PbSnZnSe3 (P3m1)
functional: GLLB-SC
directionally averaged hole effective mass (harmonic mean): 0.604 mₑ

BaCdPCl (R3m)
functional: r²SCAN
directionally averaged hole effective mass (harmonic mean): 0.369 mₑ
Voigt–Reuss–Hill shear modulus: 7.48 GPa
modulus of elasticity (Hill average): 20.12 GPa
single-crystal elastic constant C11: 71.10 GPa
single-crystal elastic constant C12: 21.06 GPa

ordered In0.5Ga0.5Cl3 (C2, no. 5)
functional: r²SCAN
directionally averaged hole effective mass (harmonic mean): 2.378 mₑ

CH7P7O4 (Pc, no. 7)
functional: rVV10
remark: doubtful
directionally averaged hole effective mass (harmonic mean): 1.188 mₑ

LaNiO6I (P312, no. 149)
functional: r2SCAN+rVV10
remark: doubtful
directionally averaged hole effective mass (harmonic mean): 3.962 mₑ

GaSF (P3m1, no. 156)
functional: vdW-DF2
directionally averaged hole effective mass (harmonic mean): 1.775 mₑ

Ga4AlP5 (R3m), +1.6% biaxial strain in the (0001) plane
functional: DFT-LDA
directionally averaged hole effective mass (harmonic mean): 0.216 mₑ

Cd5ZnS3Se3 (P3m1, no. 156), (10-10)-plane biaxial strain: -1.5%
functional: r²SCAN
directionally averaged hole effective mass (harmonic mean): 0.344 mₑ
elastic strain energy: 3.216 meV atom⁻¹
⟨σ∥⟩ (tension positive): -1.191 GPa

LiAlSnPbO6 (R3, no. 146)
functional: r²SCAN
remark: doubtful
directionally averaged hole effective mass (harmonic mean): 2.148 mₑ

C7H7ClN2S (P-1, no. 2), under an applied pressure of 2 GPa
functional: HSE06+D3
remark: doubtful
directionally averaged hole effective mass (harmonic mean): 2.265 mₑ

n = 2 Ruddlesden–Popper Ba3Hf2S7
functional: SCAN+rVV10
directionally averaged hole effective mass (harmonic mean): 0.809 mₑ

C4H8N10O8 (P-1, no. 2)
functional: r2SCAN+D3(BJ)
remark: doubtful
directionally averaged hole effective mass (harmonic mean): 6.717 mₑ

C4H4O2 (P21, no. 4), under an applied pressure of 1.5 GPa
functional: rVV10
remark: doubtful: two programs disagree under rVV10
directionally averaged hole effective mass (harmonic mean): 2.967 mₑ

Zn2Ga3AlO8 (R-3m), +5.4% shear strain between [1-100] and [0001]
functional: mBJ
remark: doubtful
directionally averaged hole effective mass (harmonic mean): 1.911 mₑ

CaGe4O9 (C2, no. 5), (010)-plane biaxial strain: -0.5%
functional: GGA-PBEsol
remark: doubtful
directionally averaged hole effective mass (harmonic mean): 4.962 mₑ

In2SeS (R3m)
functional: DFT-LDA
directionally averaged hole effective mass (harmonic mean): 0.128 mₑ